Simulation summary

formula & space group & case & method & remark & result & expt. \\
\hline
L12 Pd3Au & #221 & - & PET-OMat-S (machine-learned potential) & without LO-TO splitting & highest zone-center phonon 194 cm-1 & - \\
ordered Mg0.6Cd0.4O & #166 & - & r²SCAN & - & formation energy -2.27 eV/atom & - \\
Zn6AuPd2 & #189 & - & PBEsol & - & formation energy -0.29 eV/atom & - \\
Ag8W & #139 & - & PBEsol & - & density of states within about 0.2 eV of the Fermi level 0.493 states/eV per atom & - \\
AuAgY2Sr2Se6 & #38 & - & r2SCAN-L & - & volume 25.6 Å³/atom & - \\
BaSr3AsSe2I & Pm & - & PET-OMat-S+D3(BJ) (machine-learned potential) & - & transverse speed of sound in a polycrystal 2.220 km/s; elastic Debye temperature 227.2 K & - \\
TiO2 & #12 & on the lattice of ZrO2 & DD-r2SCANH & - & calculated smallest direct gap 3.905 eV & unstrained TiO2 (anatase, I41/amd): smallest direct gap = 3.5 eV \\
Ga3BN2P2 & P-4m2 & - & PBEsol & doubtful: the gap is so narrow that the bands may be inverted & hole mass (harmonic mean over directions) 0.213 m_e & - \\